First-principles data

LDA predicts that Sn4CdSe5 in I4, No. 79 (constrained to the Sn4GeSe5 lattice) has a near-Fermi-level density of states (DOS, window half-width ≈ 0.2 eV) of 0.081 states/eV per atom. RPA@r²SCAN gives AlB2-type HfB2 (remark: doubtful: it includes the strain energy of another functional's geometry) a heat of formation of -1.03 eV per atom. Measurements on it find a formation enthalpy of -1.16 eV/atom (298 K). r²SCAN gives Cu3Ag in I4/mmm, No. 139 a heat of formation of 0.10 eV per atom. MS2 predicts that KNaZnTe2 in I-4m2 has a heat of formation of -0.71 eV per atom. HSE06 gives Ru2GeAl in P4/mmm, No. 123 a c13 of 132.1 GPa, a c33 of 444.2 GPa, a c44 of 87.34 GPa, a Hill-averaged Poisson ratio of 0.291, a polycrystalline longitudinal elastic wave velocity v_l of 6.462 km/s and a transverse wave speed c_T in a polycrystalline solid of 3.505 km/s. GFN1-xTB (tight binding) gives graphite (C) in P6_3/mmc, No. 194 (uniaxial strain ∥ [1-100]: +1%) a theoretical E_g of 0.00 eV. Experiment gives unstrained C (graphite, P63/mmc) a band gap of 0.0 eV (0 K). GGA-PBEsol gives SrMoO4 in Cmcm, No. 63 a unit-cell edge length a of 7.603 Å, a cell parameter along the b axis of 6.743 Å, a c of 7.652 Å, a ρ of 4.191 g/cm^3 and a mean nearest-neighbour distance of 1.891 Å. As measured, SrMoO4 (I41/a) has a density of 4.662 g/cm³ (298 K). HSE06 predicts that Sr2Au3Ga in Pmm2 has a volume per atom of 25.7 Å3/atom.